First-principles data

- rhombohedral Fe₃KO₅ in R32: r²SCAN+U highest magnetic moment on any atom 3.97 Bohr magnetons, magnetic polarization J 0.00 T, magnetic energy difference ΔE = E_other − EFM (lowest-energy other order) -255 meV per magnetic atom